Relaxed structures from a DFT study of the ligand transfer F* + Si(CH3)3(NMe2) → NMe2* + SiF(CH3)3, which hands NMe2 to a top In atom (originally bonded to 6 F) on InF3(01-12)

They can include metastable forms and reference structures, such as a clean host or a free molecule. Learned potentials proposed many of the starting structures, and made any amorphous part.

A slab (C5F72H15In24NSi), relaxed in r2SCAN+rVV10 with the first 24 atoms held:
118
Lattice="11.4597 0 0 5.7299 10.2496 0 0 0 27.5" pbc="T T F"
F 4.925 1.24 6.003
F 10.655 1.24 6.003
F 7.801 6.435 6
F 13.531 6.436 6
F 10.554 8.828 6.565
F 16.284 8.828 6.565
F 7.689 9.105 6.56
F 13.419 9.105 6.56
F 5.389 3.709 6.727
F 11.118 3.709 6.727
F 2.524 3.971 6.723
F 8.254 3.971 6.723
In 0.406 0.037 7.272
In 6.136 0.037 7.272
F 1.966 1.437 7.312
F 7.696 1.437 7.312
In 3.796 2.465 7.317
In 9.526 2.465 7.317
In 6.662 5.218 7.319
In 12.392 5.218 7.319
F 4.825 6.239 7.313
F 10.555 6.239 7.314
In 9 7.645 7.278
In 14.73 7.645 7.277
F 4.724 0.995 8.479
F 10.462 1.003 8.482
F 7.577 6.703 8.47
F 13.286 6.7 8.471
F 12.348 4.23 9.149
F 9.625 8.336 9.147
F 15.359 8.372 9.12
F 6.761 9.597 9.147
F 12.495 9.561 9.108
F 3.677 3.351 9.194
F 9.512 3.373 9.193
F 6.615 4.324 9.193
F 14.571 5.905 10.55
F 11.552 6.71 10.5
F 5.861 6.797 10.525
F 2.982 0.905 10.555
F 8.752 0.887 10.596
F 5.972 1.772 10.641
F 11.707 1.741 10.745
F 8.81 5.896 10.684
In 12.73 5.086 10.986
In 4.103 2.557 11.078
In 9.844 2.587 11.098
In 6.933 5.121 11.115
In 9.82 7.637 11.132
In 15.53 7.66 11.094
In 12.677 10.248 11.072
In 6.97 10.224 11.152
F 13.654 8.453 11.43
F 5.075 4.311 11.538
F 8.046 3.455 11.611
F 8.006 8.494 11.596
F 16.63 9.332 11.612
F 10.87 9.36 11.572
F 10.978 4.231 11.711
F 2.353 3.484 11.774
F 13.023 5.927 12.874
F 7.106 0.626 13.037
F 4.342 1.706 12.955
F 10.006 1.891 13.035
F 7.138 5.976 13.013
F 4.378 6.808 12.987
F 1.6 0.507 13.138
F 10.082 6.981 13.099
F 6.343 3.495 13.646
F 14.914 9.171 13.663
F 12.252 3.205 14.395
F 8.98 4.134 14.412
F 12.158 8.367 14.507
F 3.644 4.049 14.599
In 13.258 4.943 14.635
F 9.097 9.108 14.742
In 4.991 2.419 14.784
In 13.385 9.982 14.847
In 7.164 5.016 14.861
In 4.401 7.735 14.851
F 6.268 8.595 14.911
In 10.253 2.602 14.973
In 10.312 7.432 15.116
In 1.751 0.074 15.181
F 11.284 0.828 15.231
F 11.464 5.66 15.312
F 5.926 0.723 15.499
F 8.531 1.481 15.459
F 3.227 1.558 15.481
F 14.282 6.482 15.483
F 5.568 6.167 15.562
F 8.478 6.431 15.624
F 6.148 3.606 16.121
F 14.731 8.968 16.158
F 10.569 3.212 16.819
F 10.706 8.044 16.944
H 2.909 3.329 17.075
H 16.743 9.659 17.245
H 4.63 0.343 17.339
H 12.617 3.018 17.291
H 7.226 8.116 17.257
N 7.33 10.23 17.447
H 8.863 8.737 17.547
H 11.252 1.091 17.722
C 2.144 2.967 17.764
C 7.811 8.86 17.801
C 0.165 0.075 17.851
C 4.35 0.8 18.287
Si 2.554 1.251 18.385
H 4.968 1.693 18.426
H 2.112 3.65 18.617
H 7.678 8.682 18.872
H 5.798 10.028 18.897
H 4.617 0.087 19.071
C 1.981 1.141 20.161
H 0.977 1.541 20.306
H 2.013 0.128 20.565
H 2.664 1.747 20.762

A slab (C5F72H15In24NSi), relaxed in r2SCAN+rVV10 with the first 24 atoms held:
118
Lattice="11.4597 0 0 5.7299 10.2496 0 0 0 27.5" pbc="T T F"
F 4.925 1.24 6.003
F 10.655 1.24 6.003
F 7.801 6.435 6
F 13.531 6.436 6
F 10.554 8.828 6.565
F 16.284 8.828 6.565
F 7.689 9.105 6.56
F 13.419 9.105 6.56
F 5.389 3.709 6.727
F 11.118 3.709 6.727
F 2.524 3.971 6.723
F 8.254 3.971 6.723
In 0.406 0.037 7.272
In 6.136 0.037 7.272
F 1.966 1.437 7.312
F 7.696 1.437 7.312
In 3.796 2.465 7.317
In 9.526 2.465 7.317
In 6.662 5.218 7.319
In 12.392 5.218 7.319
F 4.825 6.239 7.313
F 10.555 6.239 7.314
In 9 7.645 7.278
In 14.73 7.645 7.277
F 4.717 0.986 8.481
F 10.467 1.019 8.49
F 7.554 6.729 8.462
F 13.295 6.712 8.463
F 9.667 8.375 9.106
F 15.358 8.376 9.121
F 12.472 9.544 9.116
F 3.714 3.334 9.2
F 9.432 3.34 9.195
F 6.616 4.301 9.184
F 12.365 4.275 9.174
F 6.759 9.672 9.177
F 5.83 6.729 10.516
F 11.587 6.73 10.482
F 8.726 0.832 10.59
F 8.797 5.868 10.585
F 14.521 5.886 10.599
F 3.021 0.84 10.676
F 5.963 1.732 10.665
F 11.695 1.723 10.81
In 9.804 7.609 11.042
In 4.107 2.545 11.09
In 9.814 2.525 11.076
In 6.951 5.09 11.099
In 12.678 5.072 11.083
In 15.517 7.631 11.071
In 12.65 10.201 11.084
In 6.967 10.209 11.243
F 7.938 8.392 11.401
F 10.823 4.273 11.535
F 13.65 8.433 11.471
F 5.113 4.275 11.592
F 10.868 9.294 11.64
F 16.607 9.3 11.606
F 2.342 3.442 11.7
F 8.049 3.43 11.669
F 10.211 6.773 12.92
F 7.13 0.682 13.028
F 4.347 1.79 13.024
F 7.279 5.884 13.02
F 13.016 5.88 12.993
F 4.387 6.792 12.971
F 9.916 1.82 13.053
F 1.419 0.498 13.25
F 6.362 3.473 13.747
F 12.01 3.478 13.682
F 14.897 9.185 13.676
F 8.792 8.891 13.827
F 12.013 8.667 14.585
In 12.974 4.92 14.83
In 4.292 7.668 14.835
In 10.167 7.66 14.777
F 6.089 8.692 14.838
In 13.463 10.143 14.841
In 4.909 2.501 14.881
In 10.586 2.543 14.869
F 3.349 3.908 14.871
F 9.065 3.98 14.948
In 7.221 4.992 14.893
In 7.703 9.987 15.264
F 3.334 1.306 15.51
F 5.601 6.192 15.501
F 11.392 6.159 15.456
F 14.23 6.404 15.517
F 8.476 6.529 15.523
F 6.176 1.014 15.63
F 11.842 1.102 15.624
F 9.037 1.338 15.61
F 14.58 8.899 16.148
F 6.085 3.721 16.197
F 11.846 3.72 16.168
F 9.562 9.021 16.176
H 16.526 9.584 17.056
H 2.418 2.663 17.211
H 5.871 8.004 17.26
H 10.459 1.421 17.605
C 5.78 9.022 17.645
N 7.116 9.675 17.612
H 8.178 7.842 17.687
H 3.598 1.689 18.105
C 2.617 2.165 18.157
C 8.05 8.735 18.295
H 9.024 9.195 18.437
C 11.023 1.721 18.484
H 11.114 2.809 18.467
Si 1.27 0.971 18.605
H 5.404 8.95 18.673
H 2.656 2.926 18.941
H 7.639 8.444 19.265
H 10.427 1.448 19.358
C 1.513 0.502 20.403
H 2.536 0.206 20.637
H 6.571 9.961 20.741
H 1.284 1.391 20.998

A slab (C5F72H15In24NSi), relaxed in r2SCAN+rVV10 with the first 24 atoms held:
118
Lattice="11.4597 0 0 5.7299 10.2496 0 0 0 27.5" pbc="T T F"
F 4.925 1.24 6.003
F 10.655 1.24 6.003
F 7.801 6.435 6
F 13.531 6.436 6
F 10.554 8.828 6.565
F 16.284 8.828 6.565
F 7.689 9.105 6.56
F 13.419 9.105 6.56
F 5.389 3.709 6.727
F 11.118 3.709 6.727
F 2.524 3.971 6.723
F 8.254 3.971 6.723
In 0.406 0.037 7.272
In 6.136 0.037 7.272
F 1.966 1.437 7.312
F 7.696 1.437 7.312
In 3.796 2.465 7.317
In 9.526 2.465 7.317
In 6.662 5.218 7.319
In 12.392 5.218 7.319
F 4.825 6.239 7.313
F 10.555 6.239 7.314
In 9 7.645 7.278
In 14.73 7.645 7.277
F 4.725 0.993 8.483
F 10.476 1.028 8.495
F 7.551 6.726 8.462
F 13.293 6.714 8.462
F 9.655 8.369 9.113
F 15.349 8.379 9.122
F 12.469 9.547 9.121
F 3.713 3.336 9.2
F 9.435 3.357 9.183
F 6.611 4.285 9.173
F 12.364 4.286 9.18
F 6.761 9.661 9.173
F 5.826 6.734 10.507
F 11.595 6.746 10.506
F 8.712 0.844 10.568
F 8.802 5.879 10.573
F 14.515 5.896 10.613
F 3.017 0.848 10.662
F 5.961 1.737 10.687
F 11.706 1.73 10.808
In 9.818 2.526 11.053
In 4.103 2.551 11.093
In 6.953 5.091 11.07
In 12.674 5.076 11.095
In 9.805 7.614 11.058
In 15.517 7.64 11.076
In 12.651 10.205 11.093
In 6.97 10.207 11.233
F 7.942 8.395 11.444
F 10.815 4.279 11.526
F 13.661 8.452 11.508
F 8.052 3.434 11.644
F 5.115 4.28 11.591
F 10.863 9.305 11.633
F 16.596 9.322 11.589
F 2.34 3.447 11.704
F 10.195 6.799 12.949
F 4.303 1.785 13.031
F 9.892 1.801 13.016
F 7.285 5.872 12.984
F 13.007 5.878 13.011
F 4.387 6.863 12.989
F 7.111 0.626 13.061
F 1.417 0.431 13.248
F 6.378 3.403 13.716
F 11.999 3.486 13.668
F 14.935 9.215 13.748
F 8.893 8.992 13.884
F 11.995 8.645 14.732
In 10.559 2.533 14.826
In 7.222 4.942 14.835
In 12.968 4.907 14.844
In 10.14 7.638 14.832
In 4.901 2.497 14.873
F 3.355 3.922 14.867
F 9.096 4.009 14.869
In 4.304 7.674 14.895
In 13.458 10.135 14.894
F 6.153 8.595 15.141
F 5.516 6.043 15.327
In 7.702 10.013 15.311
F 11.715 0.984 15.453
F 11.353 6.105 15.477
F 14.191 6.433 15.525
F 8.433 6.491 15.494
F 6.123 0.98 15.642
F 3.306 1.358 15.567
F 8.96 1.411 15.611
F 11.868 3.635 16.155
F 6.122 3.678 16.176
F 14.625 8.935 16.21
F 9.39 8.881 16.296
H 5.981 7.141 17.166
H 12.149 1.794 17.596
H 11.065 0.406 17.766
H 8.832 7.052 17.805
H 4.853 8.364 17.811
N 7.416 10.181 17.775
H 2.959 1.618 17.879
H 3.801 0.065 17.97
C 5.698 7.714 18.048
C 0.547 0.839 18.098
C 2.915 0.608 18.283
Si 7.161 8.639 18.725
H 5.356 7 18.803
C 8.668 7.553 18.757
H 9.579 8.092 19.022
H 11.963 1.023 19.176
H 2.89 0.682 19.375
H 8.501 6.789 19.521
C 6.761 9.108 20.498
H 5.768 9.546 20.607
H 7.484 9.785 20.957
H 6.772 8.185 21.084

A slab (C2F71H6In24N), relaxed in r2SCAN+rVV10 with the first 24 atoms held:
104
Lattice="11.4597 0 0 5.7299 10.2496 0 0 0 27.5" pbc="T T F"
F 4.925 1.24 6.003
F 10.655 1.24 6.003
F 7.801 6.435 6
F 13.531 6.436 6
F 10.554 8.828 6.565
F 16.284 8.828 6.565
F 7.689 9.105 6.56
F 13.419 9.105 6.56
F 5.389 3.709 6.727
F 11.118 3.709 6.727
F 2.524 3.971 6.723
F 8.254 3.971 6.723
In 0.406 0.037 7.272
In 6.136 0.037 7.272
F 1.966 1.437 7.312
F 7.696 1.437 7.312
In 3.796 2.465 7.317
In 9.526 2.465 7.317
In 6.662 5.218 7.319
In 12.392 5.218 7.319
F 4.825 6.239 7.313
F 10.555 6.239 7.314
In 9 7.645 7.278
In 14.73 7.645 7.277
F 4.731 0.998 8.486
F 10.465 1.002 8.485
F 7.563 6.709 8.466
F 13.283 6.723 8.462
F 9.616 8.353 9.141
F 15.361 8.377 9.12
F 6.764 9.6 9.142
F 12.503 9.576 9.114
F 3.713 3.35 9.19
F 9.448 3.336 9.203
F 6.621 4.29 9.178
F 12.343 4.306 9.187
F 5.84 6.769 10.504
F 11.565 6.765 10.541
F 2.995 0.873 10.609
F 8.744 0.87 10.612
F 8.791 5.923 10.639
F 14.518 5.907 10.603
F 5.966 1.769 10.703
F 11.688 1.756 10.744
In 4.092 2.562 11.084
In 9.824 2.565 11.112
In 6.939 5.107 11.074
In 12.673 5.106 11.095
In 15.518 7.647 11.08
In 9.796 7.658 11.124
In 6.943 10.231 11.139
In 12.673 10.235 11.086
F 13.652 8.452 11.458
F 5.091 4.305 11.558
F 10.824 4.307 11.585
F 7.944 8.471 11.555
F 16.599 9.336 11.59
F 10.864 9.374 11.556
F 2.319 3.454 11.673
F 8.051 3.463 11.677
F 4.241 1.82 13.032
F 7.222 5.902 12.987
F 12.981 5.914 13.004
F 4.413 6.84 12.979
F 1.383 0.594 13.137
F 7.112 0.617 13.067
F 9.977 1.813 13.069
F 10.154 6.95 13.061
F 6.324 3.448 13.68
F 12.05 3.477 13.729
F 14.852 9.176 13.692
F 9.265 9.329 13.809
F 3.342 4.033 14.786
In 7.207 4.938 14.822
F 6.141 8.758 14.843
In 10.621 2.534 14.913
In 4.851 2.579 14.857
F 9.04 3.903 14.858
In 12.933 4.994 14.864
In 4.337 7.712 14.858
In 13.487 10.166 14.913
In 10.06 7.771 14.983
F 11.945 8.77 14.997
In 7.749 10.147 15.006
F 8.498 6.392 15.422
F 5.645 6.229 15.468
F 11.354 6.226 15.491
F 14.208 6.493 15.498
F 6.196 1.139 15.587
F 9.06 1.36 15.648
F 3.276 1.5 15.629
F 11.892 1.083 15.688
F 6.047 3.765 16.158
F 11.818 3.759 16.193
F 14.712 8.964 16.186
N 8.874 8.926 16.493
H 7.176 7.687 16.811
H 10.563 10.19 16.765
C 7.948 8.19 17.382
C 9.809 9.68 17.357
H 3.546 0.173 17.957
H 8.487 7.447 17.976
H 10.309 8.986 18.042
H 7.479 8.899 18.074
